Computed values

DFT-PBEsol gives one Ta adatom on strained Pt(111) (εxx = εyy = +3%) a shortest distance to an Pt atom at the transition state of the lowest-barrier hop of 2.33 angstrom, an adatom height at the transition state of the easiest hop, relative to the clean surface's outermost atom of 1.53 angstrom, a Bader charge at the saddle point of the lowest-barrier hop of 1.36 e and an absolute value of the Hirshfeld-projected spin moment on the adatom, easiest-hop TS of 0.00 μB.